Simulation summary

DD-r2SCAN run on diamond cubic Si, Sb(Si)-Pt(Si), in its lowest form at each charge (remark: the spin is unsure) finished: defect relaxation volume for q = 0 = 10.5 Å³, minimum dE_f/dε over defect orientations for biaxial tensile strain in the (001) plane, charge state 0 = -149 meV/%, largest (most positive or least negative) strain derivative of the formation energy among defect orientations, (001) biaxial tension, q = 0 = -49 meV/%, minimum ∂E_form/∂ε over orientations, uniaxial tension along [110] with lateral relaxation, charge state 0 = -95 meV/%, dE_f/dε for uniaxial stress ∥ [110] (ε > 0 in tension, q = 0, max. over orientations) = 30 meV/%